HSE06 ΔSCF gives an added N atom (bonded to 3 Si at 1.78 to 1.79 Å; 4.0 Å into the 4H-SiC from the interface at the Si face (0001) of 4H-SiC) at a C vacancy with 3 N in place of 3 Si beside it (charge +3; 3.7 Å into the 4H-SiC from the interface at the Si face (0001) of 4H-SiC) in a stack of SiO2/4H-SiC (polar faces) (remark: atoms' shifts narrowly missed their lab check; one small model of the interface; includes a wider rearrangement of the stack; atoms move off their sites) a core-level N 1s binding energy (from the valence band maximum of 4H-SiC, calibrated to one measured line) of 396.82 eV. PBE0-D3(BJ)//ωB97X-D3(BJ) gives the gas-phase dissociative ionization e⁻ + Mo(allyl)(CO)2 → Mo(allyl)(CO)⁺ + CO + 2 e⁻ (remark: not checked against measurements; a ground state's spin is unsure) a thermochemical threshold energy at 0 K of 8.44 eV. r2SCAN gives polar orthorhombic (Pca21) HfO2 with La on 6.25% of the cation sites and Ta on 6.25% of the cation sites (stress-free, one quasi-random Hf28La2Ta2O64 cell, uniform polarization reversal with oxygen crossing the cation planes, through Pbcm) (remark: the same calculation in r2SCAN+rVV10 missed its lab check; real films switch at far lower fields) an intrinsic coercive field from the path's steepest slope (forward) of 18.5 MV/cm and an intrinsic coercive field from the path's steepest slope (backward) of 17.6 MV/cm. HSE06 on r2SCAN geometries predicts that a Ga atom (neighbours O at 1.83, 1.85, 1.85 and 1.89 Å; nearest metal Ga at 3.13 Å; 4.19 Å from the defect) at an O vacancy (charge +1; the missing O was bonded to 3 Ga; nearest metals Ga at 1.8 Å, Ga at 1.8 Å, Ga at 2.6 Å, Ga at 3.5 Å and Ga at 3.5 Å) in non-crystalline Ga-Zn oxide of metal composition Ga:Zn = 2:1 (remark: not checked against measurements; a learned potential made the glass; this method's Ga and In couplings were 30 to 70% too small in two measured radicals; the isotropic part lacks core polarization; this form is never the stable one in HSE06) has an isotropic ⁶⁹Ga hyperfine coupling of 30.5 MHz, a principal ⁶⁹Ga hyperfine value (smallest in size) of 28.8 MHz, a principal ⁶⁹Ga hyperfine value (middle in size) of 29.3 MHz and a principal ⁶⁹Ga hyperfine value (largest in size) of 33.4 MHz.